Simulation summary

| compound | space group | case | method | remark | result |
|---|---|---|---|---|---|
| A-lanthanum oxide | - | native O interstitial, spin magnetic moments of 1 and 0 μB in charge states -1 and -2, respectively | r²SCAN | one charge is never the lowest (negative U); such energies were too low in their lab check | vertical PL energy, conduction band electron captured by the defect at q = -1 2.03 eV |
| cubic yttrium oxide | - | N at the O position complexed with N at the O position, charge +1, C2 symmetry, local vibrational mode: the only one, mainly a stretch of N-N | PBEsol at r2SCAN's lattice | its lab check passed, but had no case like this | harmonic vibrational frequency 1086 cm-1 |
| diffusion of Cl through the fcc Ag lattice | - | - | GGA-PBEsol | the same calculation in r2SCAN missed its lab check | migration energy of the Cl–vacancy pair on Ag sites 0.84 eV; migration barrier of the Cl interstitial or interstitialcy 0.27 eV |
| gaseous Pt(C2Me2)(CO)2 | - | name: (2-butyne)dicarbonylplatinum | G0W0@ωB97X-D3(BJ)//ωB97X-D3(BJ) | not checked against measurements | ionization energy of occupied level 19, counted from the highest, degenerate levels grouped 35.0 eV |
| SiH3Cl/CoSi2(111) (Si termination, PF3 precoverage 1.8 nm⁻²) | - | surface cell area 1.12 nm² | rev-vdW-DF2 | - | sum of net atomic Bader charges over the adsorbate -0.01 e; work function change upon adsorption, ΔΦ -0.16 eV; highest adsorbate normal-mode frequency (harmonic approximation) 2194 cm-1 |
| Ga7AlAs8 | F-43m | vanadium at the Al position, ordered alloy, chemical potentials referenced to the elemental phases | r2SCAN with HSE06 band edges | not checked against measurements | formation energy (E_F = E_g/2) 1.09 eV; defect charge state q (E_F at midgap) 0.00 e |
| fluorinated anatase TiO2(001), with 4.7 terminal F per nm² | - | recoil ejection of O from the surface, T = 0 K, cell area A = 1.28 nm², outward recoil ⊥ surface, O bound to 3 substrate Ti atoms, height −1.90 Å relative to the topmost atom | r²SCAN | - | mean oxygen-titanium bond length to the surface before the kick 1.97 Å; net Bader charge of the kicked oxygen atom prior to recoil -1.17 e; avg. Bader charge (bonded Ti neighbors, pre-kick) 2.28 e |
| amorphous InGaZnO4 with 6.9 OH groups/nm² | - | Mo atom (in F4HMoO; bonded to 4 F and O, and to 2 O of the surface) of the adsorbed product of the step O-MoF5* + H2O → O-MoF4(OH)* + HF (earlier: MoF6 binds at O-H and loses F as HF), surface concentration Γ = 0.86 nm⁻² | r2SCAN ΔSCF on r2SCAN+rVV10 geometries | not checked against measurements; one small patch, and a learned potential made the glass; the surface is metastable, as it has a lower form; the product may have lower forms; less sure, as electrons probably drifted into a level that the hole pulls down; less sure for a transition metal in a compound | Mo 3d5/2 core-level shift with respect to Mo bound to 6 F atoms in gaseous MoF6 -4.76 eV; core-hole screening part of the Mo 3d5/2 CLS relative to Mo coordinated to 6 F in an isolated MoF6 molecule -2.40 eV |
| MgO (magnesium oxide) | - | H interstitial complexed with Ti at the Mg position, charge 0, spin 1/2, about Cs symmetry, nucleus: O with 5 Mg at 2.00 to 2.25 Å, 1 H at 2.01 Å and 1 Ti at 2.18 Å, 2.18 Å from the atom with the most spin | HSE06 | the sign means little, as η is near 1 | ¹⁷O quadrupole coupling constant -1.21 MHz; asymmetry of the EFG tensor 0.95 |
| GaN (gallium nitride) | - | Mn at the Ga position complexed with B at the Ga position, charge 0, spin 2, about C1 symmetry, nucleus: Ga with 4 N at 1.92 to 1.95 Å, 3.2 Å from the atom with the most spin | DD-PBE0 on HSE06 geometries | the isotropic part lacks core polarization | isotropic hyperfine parameter a(⁶⁹Ga) 13.2 MHz; ⁶⁹Ga anisotropic hyperfine parameter b (A∥ = a + 2b) 0.94 MHz |
| MoP (molybdenum phosphide) | P-6m2 | cleavage on the (10-11) plane, WC prototype, cleavage through the 1.75 Å interlayer gap, complementary Mo and P terminations | r²SCAN | r2SCAN probably overstates the clean faces' magnetism | decohesion energy without relaxation at a separation of 1.05 Å beyond the equilibrium interplanar spacing 3.060 J m⁻²; decohesion energy without relaxation at a separation of 1.4 Å beyond the equilibrium interplanar spacing 3.712 J m⁻²; decohesion energy without relaxation at a separation of 1.9 Å beyond the equilibrium interplanar spacing 4.205 J m⁻²; decohesion energy without relaxation at a separation of 2.6 Å beyond the equilibrium interplanar spacing 4.491 J m⁻²; decohesion energy without relaxation at a separation of 3.6 Å beyond the equilibrium interplanar spacing 4.629 J m⁻²; rigid separation energy in the large-separation limit 4.685 J m⁻² |
| C diffusion along the coincident-site Mo(110)/TiN(111) heterointerface (Ti-terminated TiN) | - | commensurate 14:13 interface supercell, rotated 0.8°, TiN strained 0.2%/-2.7% | RPBE | the same calculation in r2SCAN missed its lab check; an idealized interface | energy change on segregation from the lowest-energy site in bulk Mo (negative if energetically favourable) -2.06 eV |
| Ni-doped Σ3 (112)[1-10] symmetric tilt grain boundary of fcc Rh | - | areal solute density 1/0.71 nm⁻² | r²SCAN | only its sign was checked against measurements | ΔW_sep per solute atom (Rice-Wang), as-cleaved solute site, negative for embrittlement -0.09 eV; change in ideal work of separation per area, solute remaining where cleavage leaves it -0.02 J m⁻² |
| reaction HfCp2* → Hf(Cp)* + (Cp)* on Si-terminated HfSi(210) (axes b < c < a) | - | - | harmonic transition-state theory on rev-vdW-DF2 | this method missed its lab check on barriers; DFT didn't follow the whole path | log10 of the forward rate constant in s⁻¹ at 200 °C 6.7; log10 of the forward rate constant in s⁻¹ at 300 °C 7.9; log10 of the forward rate constant in s⁻¹ at 400 °C 8.7; 300 °C reverse rate constant per site at unit coverages, log10(k/s⁻¹) 5.2 |
| diamond cubic Si | Fd-3m | Al on Si's site next to Se on Si's site, charge 0, spin 1/2, about C3v symmetry, nucleus: Si with 4 Si at 2.36 Å, 3.86 Å from the atom with the most spin, mean of 3 alike | HSE06 | probably depends on the cell's size | Voronoi spin population of the atom 0.009 electrons; spin-up minus spin-down s occupation in the atom's PAW sphere 0.001 electrons; p-orbital spin population in the atom's PAW sphere 0.001 electrons |
| amorphous mixed oxide of indium, gallium and zinc in the atomic proportions 1:4:1 | - | 14 O atoms (those within 4 Å of the defect) at an O vacancy (charge 0; the missing O was bonded to 3 Ga; nearest metals Ga at 1.5 Å, Ga at 1.7 Å, Ga at 2.5 Å, Ga at 3.3 Å and Ga at 3.5 Å) | r²SCAN | not checked against measurements; a learned potential made the glass | initial-state ⟨E_B(defect) − E_B(no defect)⟩ for the O 1s level of the same atoms -0.04 eV |